We ran r2SCAN on a free-standing (100) slab, 0.21 nm thick, of ditungsten nitride [I4_1/amd] (number of atomic layers N = 1) (remark: not checked against measurements; magnetic here, unlike the bulk, perhaps spuriously) and found that its excess energy with respect to bulk at 0 K is 1.827 eV atom⁻¹ and its effective surface energy γ_eff at 0 K (excess energy per nominal area) is 2.60 J m⁻².
We ran PBEsol on rescaled r2SCAN geometries on a free-standing (111) slab, 3.03 nm thick, of AlOs [Pm-3m] (35-layer slab, Al-terminated on both sides) (remark: not checked against measurements) and found that its E − E_bulk per atom (0 K, μ of excess atoms set to that of metallic Al) is 0.126 eV atom⁻¹ and its 0 K surface excess energy per nominal area with a metallic Al reservoir for off-stoichiometric atoms is 2.27 J m⁻².
We ran RPBE on rescaled r2SCAN geometries on a free-standing (0001) slab, 0.39 nm thick, of IrAl3 [P6_3/mmc] (3-layer slab, Al-terminated on both sides, surface layer 1.32 Å above the next Al/Ir layer before relaxation) (remark: not checked against measurements; run without spin, though it may be magnetic) and found that its excess energy with respect to bulk at 0 K is 0.757 eV atom⁻¹ and its effective surface energy γ_eff at 0 K (excess energy per nominal area) is 1.50 J m⁻².
We ran RPBE on rescaled r2SCAN geometries on a free-standing 1 nm thick (11-20) film of Ni2Al3 [P-3m1] (5 atomic layers) (remark: not checked against measurements) and found that its excess energy with respect to bulk at 0 K is 0.264 eV atom⁻¹ and its effective surface energy γ_eff at 0 K (excess energy per nominal area) is 1.52 J m⁻².
When a free-standing (100) slab, 3.09 nm thick, of osmium monosilicide [Pm-3m] (21-layer slab, Si-terminated on both sides) is calculated with r2SCAN (remark: not checked against measurements; magnetic here, unlike the bulk, perhaps spuriously), the excess energy with respect to bulk at 0 K with diamond-cubic silicon as the reference for surplus atoms is 0.119 eV atom⁻¹ and the nominal-area surface energy γ (0 K, excess atoms at the chemical potential of bulk Si in the diamond structure) is 2.31 J m⁻².
When a free-standing 0.83 nm diameter [111] nanowire of Co [Fm-3m] (31 atoms per repeat) is calculated with PBEsol (remark: not checked against measurements), the excess energy with respect to bulk at 0 K is 0.978 eV atom⁻¹ and the effective surface energy γ_eff at 0 K (excess energy per nominal area) is 3.12 J m⁻².
We ran r2SCAN on a free-standing 0.46 nm diameter [110] nanowire of PtAl2 [Fm-3m] (4 atoms per repeat, as Al3Pt) (remark: not checked against measurements) and found that its E − E_bulk per atom (0 K, μ of excess atoms set to that of metallic Al) is 1.485 eV atom⁻¹ and its 0 K surface excess energy per nominal area with a metallic Al reservoir for off-stoichiometric atoms is 1.59 J m⁻².
We ran RPBE on rescaled r2SCAN geometries on a free-standing (100) slab, 0.68 nm thick, of hafnium nitride [Fm-3m] (3-layer slab) (remark: not checked against measurements) and found that its excess energy with respect to bulk at 0 K is 0.269 eV atom⁻¹ and its effective surface energy γ_eff at 0 K (excess energy per nominal area) is 1.25 J m⁻².
We ran RPBE on rescaled r2SCAN geometries on a freestanding [100]-oriented nanowire, 0.83 nm in diameter, of ditantalum silicide [I4/mcm] (21 atoms per unit cell, composition Ta14Si7) (remark: not checked against measurements) and found that its excess energy with respect to bulk at 0 K is 1.253 eV atom⁻¹ and its effective surface energy γ_eff at 0 K (excess energy per nominal area) is 2.56 J m⁻².
We ran r2SCAN on a free-standing 0.74 nm thick (111) film of Mo3Si [Pm-3n] (11 atomic layers, both faces Si-terminated) (remark: not checked against measurements) and found that its excess energy with respect to bulk at 0 K with diamond-cubic silicon as the reference for surplus atoms is 0.662 eV atom⁻¹ and its nominal-area surface energy γ (0 K, excess atoms at the chemical potential of bulk Si in the diamond structure) is 2.69 J m⁻².